DFT results

## amorphous Ga-Zn-O with Ga:Zn = 5:1, O atom (of a hydroxyl; neighbours Ga at 1.90 Å (which has 4 O), Ga at 2.04 Å (5 O); H at 0.982 Å; 0.98 Å from the defect) at interstitial H (charge +1; as a hydroxyl; nearest metals Ga at 2.3 Å, Ga at 2.4 Å, Ga at 2.6 Å, Zn at 2.6 Å and Ga at 3.1 Å), spectral broadening 1 eV, measured ZnO peak used as the energy calibration standard
r²SCAN with half a core hole results
remark: such values missed their lab check; a learned potential made the glass
O K-edge absorption onset at a cross section of 0.25 Mb: 534.28 eV
center of gravity of the O K-edge absorption from 528 to 548 eV: 540.39 eV
O K-edge XANES peak energy (peak 1 of 3): 537.8 eV
E$_{peak}$ (O K-edge XAS, 2nd of 3 peaks): 542.5 eV
E$_{peak}$ (O K-edge absorption, peak 3 of 3): 545.6 eV

## amorphous In-Ga-Zn-O (In:Ga:Zn = 1:2:1), random O atom, defect-free
r²SCAN with half a core hole results
remark: such values missed their lab check; a learned potential made the glass
mean O K-edge leading-edge position at 0.25 Mb for the 7 sites with 2 In and 1 Ga in the first coordination shell (1 eV broadening, calibrated to the experimental ZnO peak position): 531.77 eV
mean O K-edge absorption onset over the 6 sites bonded to 2 In, 1 Ga and 1 Zn (cross-section threshold 0.25 Mb, 1 eV broadening, calibrated to the measured ZnO peak): 532.04 eV
mean O K-edge leading-edge position at 0.25 Mb for the 14 sites with 1 In and 2 Ga in the first coordination shell (1 eV broadening, calibrated to the experimental ZnO peak position): 532.39 eV
mean O K-edge absorption onset over the 4 sites bonded to 1 In, 2 Ga and 1 Zn (cross-section threshold 0.25 Mb, 1 eV broadening, calibrated to the measured ZnO peak): 532.68 eV
mean O K-edge absorption onset over the 8 sites bonded to 1 In, 1 Ga and 1 Zn (cross-section threshold 0.25 Mb, 1 eV broadening, calibrated to the measured ZnO peak): 531.83 eV
mean O K-edge absorption onset over the 4 sites bonded to 1 In, 1 Ga and 2 Zn (cross-section threshold 0.25 Mb, 1 eV broadening, calibrated to the measured ZnO peak): 532.29 eV